{"compound": "pristine RuAl (110) facet", "system": "surface Al atom (bonded to 6 Ru and 3 Al, and to Cl of the adsorbate; level with the adsorbate-free surface's top heavy atom) beside reacted HfCl4 (split into Cl3Hf (on Al and Ru) and Cl (on Al and Ru)), surface coverage 1.00 nm⁻²", "method": "r2SCAN+rVV10", "remark": "other products may be lower", "d_min(Al–Ru) [Å]": 2.53, "Al-Ru bond length (max) [Å]": 2.70, "shortest Al–Al bond length [Å]": 2.88, "longest Al-Al bond distance [Å]": 2.99, "surface–adsorbate Al–Cl bond length [Å]": 2.40}